At the mBEEF level, orthorhombic LaScSe3 (space group Pnma) shows a directionally averaged hole effective mass (harmonic mean) of 0.430 m_e.
According to DFT-r2SCAN, Rb4HCl2Br (space group P2/m) (remark: doubtful) has a directionally averaged hole effective mass (harmonic mean) of 5.219 m_e.
According to DFT-PBEsol, orthorhombic SnPtO4 (space group Fdd2) has a directionally averaged hole effective mass (harmonic mean) of 2.428 m_e, a Hill shear modulus of 75.44 GPa, an E_VRH of 176.8 GPa, a maximum zone-centre phonon frequency ω_max of the modelled cell of 765.6 1/cm, an alloy formation enthalpy from the Pnnm parent compounds PtO2 and SnO2 of 26.69 meV atom⁻¹ and a Hill-averaged Poisson ratio of 0.172.
At the EV93 level, trigonal Ga5Al3Sb8 (space group P3m1) shows a directionally averaged hole effective mass (harmonic mean) of 0.123 m_e.
At the r²SCAN+D3(BJ)-ATM level, tetragonal Mg2GeSiN4 (space group I-4) (remark: doubtful) shows a directionally averaged hole effective mass (harmonic mean) of 1.404 m_e.
At the DFT-PBEsol level, orthorhombic CaGa2S2Se2 (space group Cccm) shows a directionally averaged hole effective mass (harmonic mean) of 0.646 m_e, a Hill shear modulus of 24.02 GPa, an E_VRH of 60.22 GPa, a Hill-averaged Poisson ratio of 0.253 and a longitudinal wave speed c_L in a polycrystal of 4.183 km/s.
At the AM05+U+SOC level, monoclinic H4CrO2Br2 (space group C2/m) (remark: doubtful) shows a directionally averaged hole effective mass (harmonic mean) of 1.784 m_e.
According to r²SCAN+D3(BJ)-ATM, triclinic BaCl4 (space group P-1) has a directionally averaged hole effective mass (harmonic mean) of 2.350 m_e.
According to MS1, tetragonal AgScPbO4 (space group I-4) has a directionally averaged hole effective mass (harmonic mean) of 3.592 m_e.
According to optB88-vdW, Li2CaMgBrCl5 (space group P1) (remark: doubtful) has a directionally averaged hole effective mass (harmonic mean) of 1.951 m_e.
According to mBEEF, tetragonal Ag5BrI4 (space group I4/mmm) has a directionally averaged hole effective mass (harmonic mean) of 0.557 m_e.
At the mBJ level, monoclinic AlIn3S6 (space group Cm) (remark: doubtful) shows a directionally averaged hole effective mass (harmonic mean) of 1.142 m_e.
According to rVV10, V2W2O11 (space group R-3m) (remark: doubtful) has a directionally averaged hole effective mass (harmonic mean) of 2.241 m_e.
At the vdW-DF3-opt2 level, tetragonal NaBaBi (space group P4/nmm) shows a directionally averaged hole effective mass (harmonic mean) of 0.231 m_e.
According to DFT-PBEsol, tetragonal NaBTiO4 (space group I-4) (remark: doubtful) has a directionally averaged hole effective mass (harmonic mean) of 3.353 m_e.
At the WC level, Li3NbSe3Te (space group R3m) (remark: doubtful) shows a directionally averaged hole effective mass (harmonic mean) of 1.498 m_e.
At the mBEEF level, monoclinic Cs4AuIBrCl (space group P2/m) (remark: doubtful) shows a directionally averaged hole effective mass (harmonic mean) of 2.797 m_e.
According to DFT (LDA), rhombohedral Ba3MgO4 (space group R-3c) (remark: doubtful) has a directionally averaged hole effective mass (harmonic mean) of 1.079 m_e.
According to DFT-PBEsol, triclinic Hg2SiSe3S (space group P1) has a directionally averaged hole effective mass (harmonic mean) of 0.629 m_e, a Hill shear modulus of 18.50 GPa, an E_VRH of 47.20 GPa, a maximum zone-centre phonon frequency ω_max of the modelled cell of 473.1 1/cm, an alloy formation enthalpy from the I-4 parent compounds Hg2SiS4 and Hg2SiSe4 of 1.936 meV atom⁻¹ and a Hill-averaged Poisson ratio of 0.276.
At the DFT-PBEsol level, tetragonal Zr2Pt2GaSb (space group I-42d) shows a directionally averaged hole effective mass (harmonic mean) of 0.610 m_e, a Hill shear modulus of 63.31 GPa, an E_VRH of 166.3 GPa, an elastic stiffness c11 of 217.4 GPa and an elastic stiffness c12 of 115.1 GPa.
According to DFT-PBEsol, rhombohedral MgCd2WO6 (space group R3) has a directionally averaged hole effective mass (harmonic mean) of 2.481 m_e, a Hill shear modulus of 64.85 GPa, an E_VRH of 167.7 GPa, an elastic stiffness c11 of 258.1 GPa and an elastic stiffness c12 of 120.5 GPa.
According to TASK, Cs2Li2MgZnS4 (space group C222) (remark: doubtful) has a directionally averaged hole effective mass (harmonic mean) of 2.046 m_e.
At the DFT-HSE06 level, tetragonal BeCuAgGeSe4 (space group I-4) shows a directionally averaged hole effective mass (harmonic mean) of 0.275 m_e and an alloy formation enthalpy from the I-42m parent compounds BeCu2GeSe4 and BeAg2GeSe4 of 13.95 meV atom⁻¹.
At the MN15-L level, tetragonal SrAg2Se2 (space group I4/mmm) shows a directionally averaged hole effective mass (harmonic mean) of 0.534 m_e.